Q: What does r2SCAN+rVV10 give for Ti(NMe2)4 adsorbed on Ir(111), with a quarter layer of O in fcc hollows (2×2) (coverage 0.98 per nm², intact) (remark: not checked against measurements; partly dissociated, with a bond stretched by over 18%)?
A: The adsorption energy (negative if bound) is -3.12 eV.

Q: What does ωB97M-V//r2SCAN+rVV10 give for the reaction [C4H7O2]* + HfCl4 → Cl* + [C4H7O2]HfCl3 at a full inhibitor layer of butanoic acid (bound by nPrCOOH + NH2* → C4H7O2* + NH3; 4.3 per nm²) on amorphous Si3N4 with 4.3×10¹⁴ cm⁻² NH2 and 4.3×10¹⁴ cm⁻² NH (1.16 nm² cell) (remark: not checked against measurements; its edge-sharing tetrahedra may be unusually reactive; one patch of a glass that a learned potential made; the separated products may be too high; the slab has a lower form)?
A: The overall energy change of reaction from isolated reactants to isolated products is 0.30 eV.

Q: What does DD-RSH-CAM give for Sr substituting for C (Sr_C) in 4H-SiC (on the 2a site with 4 Si neighbours at a mean 1.89 Å) (remark: a charge may not be stable; an unsure finite-size correction)?
A: The charge-state transition level (5+/4+) referenced to the VBM is 0.09 eV and the charge-state transition level (5+/4+) under the CBM is 3.24 eV.

Task: estimate the harmonic transition-state theory on rev-vdW-DF2 result for the reaction Pt(CH3)3(Cp)* → Pt(CH3)2(Cp)* + CH3* on Si-terminated PtSi(011) (axes b < a < c) (remark: this method missed its lab check on barriers).
Answer: log10 of the rate constant of the forward reaction in s⁻¹ at 200 °C 8.5, log10 of the rate constant of the forward reaction in s⁻¹ at 300 °C 9.2, log10 of the rate constant of the forward reaction in s⁻¹ at 400 °C 9.6, log10(k_rev/s⁻¹) at 300 °C, per site at unit coverages -15.6 and log10 of the reactive uptake coefficient per gas-surface collision at T = 300 °C -1.9

Task: estimate the rev-vdW-DF2 result for gaseous Pr2B12C12H72N6, the dimer of Pr(C2H12B2N)3 (C2H12B2N has SMILES [BH3-][N+]([BH3-])(C)C) (from the crystal with space group P21/c, 4 formula units per primitive cell).
Answer: dipole moment μ 0.68 D

Q: What does harmonic transition-state theory on RPBE//rev-vdW-DF2 give for the elementary reaction MoO2Cl2* → MoOCl2* + O* on Si-terminated MoSi2(112) (tetragonal phase) at a preadsorbed Si coverage of 16.9 nm⁻² (1.24 nm² cell) (remark: the surface itself rearranges; the layer rearranges into a lower form than its reference; the layer has a lower arrangement that the search missed; the saddle has no imaginary mode on a rigid slab; counts from the reactant's rearranged layer; the top may be too high, as its layer is in a higher form than the reactant's; the saddle is mainly another motion than the bond's breaking; may be too fast, as any rise to the separated fragments isn't counted; further bonds break past the saddle)?
A: The log10 of the rate constant of the forward reaction in s⁻¹ at 200 °C is 5.7, the log10 of the rate constant of the forward reaction in s⁻¹ at 300 °C is 6.6 and the log10 of the rate constant of the forward reaction in s⁻¹ at 400 °C is 7.3.

Q: What does r2SCAN+rVV10 give for O2 on bare, buckled-dimer Si0.5Ge0.5(100) with p(2×2) periodicity (coverage 0.82 per nm², intact) (remark: one random arrangement of the alloy; at best metastable, as a reacted form is lower in r2SCAN+rVV10)?
A: The deformation energy of the surface is 0.47 eV, the adsorbate distortion energy is 1.70 eV, the interaction energy of the deformed adsorbate and surface is -4.54 eV, the nonlocal correlation contribution to the adsorption energy (dispersion) is -0.11 eV, the adsorption ΔZPE is 0.05 eV and the highest-frequency harmonic mode of the adsorbate is 860 cm^-1.

Task: estimate the r2SCAN-D4//PBE0-D3(BJ) result for the gas-phase reaction Mg(NEtMe)2 + NH3 → Mg(NH2)(NEtMe) + HNEtMe (remark: not checked against measurements; the saddle lies below the separated products; the reactants first form a complex; the barrier from the reactants' complex may be much higher).
Answer: enthalpy of activation at 298 K (one step, relative to separated reactants) -65.0 kJ mol⁻¹

Task: estimate the r2SCAN+rVV10 with HSE06 band edges result for Zn at an interstitial site (Zn_i) in 2H-MoSe2 (remark: a lower state may be missing).
Answer: charge-state transition level (2+/+) referenced to the VBM 0.47 eV, charge-state transition level (2+/+) under the CBM 0.92 eV, charge-state transition level (+/0) referenced to the VBM 0.76 eV and charge-state transition level (+/0) under the CBM 0.63 eV

Task: estimate the r2SCAN+rVV10//rev-vdW-DF2 result for the reaction CHCHCHCHC* + O* → CCHCHCHC* + OH* on Ru(10-11) (remark: not checked against measurements).
Answer: reaction energy at infinite separation of the adsorbed species 0.25 eV

Task: estimate the r2SCAN+rVV10 result for the etch step *AlBr + *Br → AlBr2(g) (the Al is an adatom, and takes Br from the terrace) on NiAl(110) with 1.1 Br per nm² on its terrace (0.92 nm² cell).
Answer: Al-Br separation at the saddle point (bond formed in the reaction) 2.90 Å, r‡(Ni-Br), shorter of two cleaved bonds 2.68 Å, Ni–Br distance at the saddle point, longer of two bonds broken by the reaction 4.50 Å and lower bound on ν‡, the imaginary frequency at the saddle point 55 cm^-1

Q: What does scalar-relativistic CCSD(T) give for a free pair of neutral germanium and tungsten atoms (lowest electronic state found, spin-unrestricted) (remark: unlike r2SCAN's)?
A: The net number of unpaired spins at a separation of 2 Å is 2 and the net number of unpaired spins at a separation of 2.2 Å is 2.